Simulation summary

crystal & space group & case & method & remark & result \\
\hline
GaN & - & complex of a substitutional Al impurity at the Ga site and a missing Ga atom, charge -2, spin 1/2, about C1 symmetry, nucleus: Ga with 4 N at 1.94 to 1.96 Å, 4.74 Å from the atom with the most spin & HSE & - & ⁶⁹Ga quadrupolar coupling constant C_Q 3.07 MHz; asymmetry parameter η 0.72; Voronoi atomic spin population ρ 0.003 electrons; l = 1 component of the spin population in the atom's PAW sphere 0.002 electrons; integrated d spin density inside the atomic PAW sphere 0.001 electrons \\
β-Ga2O3 & C2/m & missing Ga atom, charge 0, spin 1/2, on the Ga site with 4 O at a mean 1.84 Å, about C1 symmetry, nucleus: Ga with 4 O at 1.80 to 1.99 Å, 2.76 Å from the atom with the most spin & PBEsol on HSE06 geometries & this charge is never the stable one & ⁶⁹Ga quadrupolar coupling constant C_Q 46.8 MHz; Voronoi atomic spin population ρ 0.000 electrons \\